With PET-OMat-S (machine-learned potential), we obtain for TlInTi₂S₆ (space group Pmm2, orthorhombic) (remark: doubtful: it relaxed to a cell whose proportions differ from the given one's by over 8%) a formation energy of -0.7 eV per atom.
Calculations on HfZrMo2O8 (space group C222) with GGA-PBE (remark: doubtful: it includes the strain energy of another functional's geometry) yield a formation energy of -2.6 eV per atom.
Calculations on In₄SbAs₃ (space group P4̄3m, cubic) with PET-OMat-S (machine-learned potential) yield a formation energy of -0.2 eV per atom.
Calculations on AuZr₂ (space group I4/mmm, tetragonal) with GGA-PBE yield a formation energy of -0.4 eV per atom.
Calculations on TaSiCSn (space group P3m1, trigonal) with DFT-LDA yield a formation energy of 0.5 eV per atom.
Calculations on W₄Mo (space group I4/m, tetragonal) with PET-OMAD-S (machine-learned potential) yield a formation energy of 0.0 eV per atom.
With GGA-PBE, we obtain for La₄NiGa₁₂ (space group Im3̄m, cubic) a formation energy of -0.6 eV per atom.
With DFT-LDA, we obtain for Ni₆Li₆Zn₂SnGe (space group Fmm2, orthorhombic) a formation energy of -0.2 eV per atom.
With r²SCAN, we obtain for CrV₄TaO₁₂ (space group Cmmm, orthorhombic) (remark: doubtful: it includes the strain energy of another functional's geometry) a formation energy of -2.7 eV per atom.
With WC, we obtain for La₂BiAlO₆ (space group I4/m, tetragonal) (remark: doubtful: it includes the strain energy of another functional's geometry) a formation energy of -2.7 eV per atom.
Calculations on GeHf₃O₈ (space group P2/m, monoclinic) with PW91 (remark: doubtful: it includes the strain energy of another functional's geometry) yield a formation energy of -3.0 eV per atom.
With DFT-LDA, we obtain for BiSb3Te6 (space group R3m) (remark: doubtful: it includes the strain energy of another functional's geometry) a formation energy of -0.1 eV per atom.
With GGA-PBE, we obtain for ZnTe a formation energy of -0.5 eV per atom. Experiment gives it a formation enthalpy of -119.3 kJ/mol (298 K).
With GGA-PBE, we obtain for ScTaO4 (space group I-4m2) a formation energy of -3.2 eV per atom.
With PBE+D3(BJ), we obtain for RbNaO₈Cl₂ (space group R3m, rhombohedral) a formation energy of -0.6 eV per atom.
Calculations on Cu₂Co₃Ni₃ (space group P4̄m2, tetragonal) with PET-OMat-S (machine-learned potential) yield a formation energy of 0.1 eV per atom.
Calculations on NbTi3Si4 (space group Pmmm) with DFT-LDA (remark: doubtful: it includes the strain energy of another functional's geometry) yield a formation energy of -0.5 eV per atom.
With r2SCAN+rVV10, we obtain for ScAlAs2 (space group P4/mmm) a formation energy of -0.9 eV per atom.
Calculations on TaWSSe₃ (space group P3m1, trigonal) with GGA-PBE (remark: doubtful: it includes the strain energy of another functional's geometry) yield a formation energy of -0.7 eV per atom.
Calculations on rhombohedral BiI3 (space group R-3) with PBE+D3(BJ) yield a formation energy of -0.8 eV per atom. When it is measured, the formation enthalpy is -151 kJ/mol (298 K).
Calculations on HfW (space group R3̄m, rhombohedral) with GGA-PBEsol yield a formation energy of 0.4 eV per atom.
With DFT-LDA, we obtain for MgLaYO₄ (space group I4mm, tetragonal) (remark: doubtful: it includes the strain energy of another functional's geometry) a formation energy of -3.5 eV per atom.
With RPBE, we obtain for TaNbO₅ (space group I4mm, tetragonal) (remark: doubtful: it includes the strain energy of another functional's geometry) a formation energy of -2.6 eV per atom.
Calculations on HfVTe₄ (space group P2/m, monoclinic) with rev-vdW-DF2 yield a formation energy of -0.5 eV per atom.